DFT results

crystal  symmetry  system  functional  remark  result  expt.
ilmenite-type zinc metatitanate  R3̄  Ga-for-Zn substitution (Ga_Zn), 1-in-8 replacement  DD-RSH-CAM  doubtful: the k-mesh, or the interpolation on it, may be too coarse  theoretical widest DOS gap near the Fermi level E_F 4.947 eV; theoretical ε(lowest unoccupied) − ε(highest occupied) 0.624 eV  undoped ZnTiO3 (R-3): band gap 3.1 eV
monoclinic CaH₄SeO₆  C2/c  S-for-O substitution (S_O) (next to 2 H and 1 Se), 1-in-12 replacement  GGA-PBEsol  -  50th-percentile optical transition energy 8.943 eV  -